DFT results

Calculations on La1 Si4 Y2 Zn4 (space group Immm, no. 71) with DFT (r2SCAN) yield a ħω_p of 3.49 eV, a Fermi velocity vF (rms) of 5.68 ×10⁵ m/s, a λ × ρ0 of 24.3 ×10⁻¹⁶ Ω m², a minimum plasma frequency of 3.15 eV, a largest intraband plasma frequency of 3.68 eV and a ρλ product along the best axis of 22.2 ×10⁻¹⁶ Ω m².
Calculations on Ba5 Bi2 O2 (space group C2/m, no. 12) with hybrid DFT (HSE06) yield a computed E_gap of 1.44 eV.